Simulation summary

Q: What does r2SCAN give for the (100) facet of SmTl$_3$ intermetallic (No. 221) (2 Tl termination above SmTl)?
A: The E$_{vac}$ − E$_F$ is 4.06 eV.